Computed values

## CuPrS₂ [P2₁/c]
GW (G₀W₀@r2SCAN) results
remark: 4f levels left out
calculated energy band gap: 1.9 eV

## ScMn3C2 [Amm2]
DFT-r2SCAN results
calculated energy band gap: 0.0 eV

## Fe₂MnGe₃ [Cmmm]
DFT-r2SCAN results
calculated energy band gap: 0.0 eV

## InSbTe₂ [R3m]
DFT-HSE06 results
calculated energy band gap: 0.0 eV

## NiCe₂O₂Se₂ [P4̄m2]
DFT-HSE06 results
calculated energy band gap: 0.0 eV

## BeZn₃Te₄ [P4̄3m]
r2SCAN+rVV10 results
calculated energy band gap: 2.3 eV

## Sr2NiTaO6 [Fm-3m]
DFT-HSE06 results
calculated energy band gap: 0.0 eV

## CuScSi [Pnma]
DFT-HSE06 results
calculated energy band gap: 0.0 eV